Calculated properties

| crystal | space group | functional | result |
|---|---|---|---|
| RbScSe2 | P6_3/mmc, No. 194 | r2SCAN+rVV10 | Rb 4p orbital occupancy per atom 6.0; mean energy of the filled rubidium 4p states measured from the valence band edge -10.96 eV; Sc 3d orbital occupancy per atom 1.6; Se 4p orbital occupancy per atom 5.0; mean energy of the filled selenium 4p states measured from the valence band edge -1.89 eV |
| Sr2AuZn4Ga3 | P-4m2, No. 115 | r2SCAN | Au 5d orbital occupancy per atom 9.7; gold 5d band centre (filled states only, Fermi level at zero) -4.81 eV; Zn 3d orbital occupancy per atom 10; zinc 3d band centre (filled states only, Fermi level at zero) -7.48 eV; Ga 4s orbital occupancy per atom 1.6; gallium 4s band centre (filled states only, Fermi level at zero) -6.25 eV |
| KEuHgBi | F-43m | r2SCAN+rVV10 | K 3p orbital occupancy per atom 6.0; mean energy of the filled potassium 3p states measured from the valence band edge -14.87 eV; Eu 5d orbital occupancy per atom 1.5; Eu 4f orbital occupancy per atom 6.9; mean energy of the filled europium 4f states measured from the valence band edge -0.27 eV; Hg 5d orbital occupancy per atom 9.9 |
| La3MnGaS7 | P6_3, No. 173 | r2SCAN | La 5d orbital occupancy per atom 1.7; La 4f orbital occupancy per atom 0.2; mean energy of the filled lanthanum 4f states measured from the valence band edge -1.81 eV; Mn 3d orbital occupancy per atom 5.3; mean energy of the filled manganese 3d states measured from the valence band edge -2.60 eV; Ga 4s orbital occupancy per atom 0.9 |
| Cs3HgCd2Br9 | P-3m1, No. 164 | r2SCAN+rVV10 | Br 4p orbital occupancy per atom 5.7; mean energy of the filled bromine 4p states measured from the valence band edge -1.40 eV |
| Ca2Zn4Ga3Sn | P-4m2, No. 115 | r2SCAN | Sn 5s orbital occupancy per atom 1.5; tin 5s band centre (filled states only, Fermi level at zero) -7.61 eV; Sn 5p orbital occupancy per atom 3.3; tin 5p band centre (filled states only, Fermi level at zero) -3.42 eV |
| Fe5RuAl6 | P2/m | r2SCAN | Fe 3d orbital occupancy per atom 7.0; iron 3d band centre (filled states only, Fermi level at zero) -2.15 eV; Ru 4d orbital occupancy per atom 7.7; ruthenium 4d band centre (filled states only, Fermi level at zero) -2.71 eV; Al 3p orbital occupancy per atom 2.3; aluminum 3p band centre (filled states only, Fermi level at zero) -4.09 eV |
| MoAlSi | Fdd2, No. 43 | r2SCAN | Mo 4d orbital occupancy per atom 5.6; molybdenum 4d band centre (filled states only, Fermi level at zero) -2.52 eV; Al 3p orbital occupancy per atom 2.1; aluminum 3p band centre (filled states only, Fermi level at zero) -4.31 eV; Si 3p orbital occupancy per atom 2.7; silicon 3p band centre (filled states only, Fermi level at zero) -4.02 eV |
| Co2VTe3 | P2_1/m, No. 11 | r2SCAN+rVV10 | Te 5p orbital occupancy per atom 4.4; tellurium 5p band centre (filled states only, Fermi level at zero) -3.26 eV |
| Tb2O2Te | I4/mmm, No. 139 | r2SCAN | Te 5p orbital occupancy per atom 4.7; mean energy of the filled tellurium 5p states measured from the valence band edge -1.98 eV |
| ordered Hf2Ge0.5Si0.5C | P-6m2, No. 187 | r2SCAN | Hf 5d orbital occupancy per atom 3.0; Ge 4s orbital occupancy per atom 1.4; germanium 4s band centre (filled states only, Fermi level at zero) -8.84 eV; Ge 4p orbital occupancy per atom 2.8; germanium 4p band centre (filled states only, Fermi level at zero) -3.05 eV; Si 3p orbital occupancy per atom 2.8 |
| K4RhIr3Se8 | R-3m, No. 166 | r2SCAN | Se 4p orbital occupancy per atom 4.6; mean energy of the filled selenium 4p states measured from the valence band edge -3.35 eV |
| Nd6N3S4Br | Pnma | r2SCAN | Nd 5d orbital occupancy per atom 1.7; mean energy of the filled neodymium 5d states measured from the valence band edge -2.41 eV; N 2p orbital occupancy per atom 4.0; mean energy of the filled nitrogen 2p states measured from the valence band edge -1.15 eV; S 3p orbital occupancy per atom 4.7; mean energy of the filled sulfur 3p states measured from the valence band edge -2.29 eV |
| C24H20CdN10O6 | P-1, No. 2 | r2SCAN+rVV10 | Cd 4d orbital occupancy per atom 9.9; mean energy of the filled cadmium 4d states measured from the valence band edge -6.85 eV; C 2p orbital occupancy per atom 2.5; mean energy of the filled carbon 2p states measured from the valence band edge -5.28 eV; O 2p orbital occupancy per atom 4.7; mean energy of the filled oxygen 2p states measured from the valence band edge -3.58 eV |
| CaLaFeO4 | I4mm, No. 107 | r2SCAN+U | O 2p orbital occupancy per atom 5.1; mean energy of the filled oxygen 2p states measured from the valence band edge -2.55 eV |
| Hg3InAsSCl4 | P6_3mc, No. 186 | r2SCAN+rVV10 | Hg 5d orbital occupancy per atom 9.9; mean energy of the filled mercury 5d states measured from the valence band edge -5.85 eV; In 5s orbital occupancy per atom 0.8; mean energy of the filled indium 5s states measured from the valence band edge -7.52 eV; In 5p orbital occupancy per atom 1.4; As 4s orbital occupancy per atom 1.9 |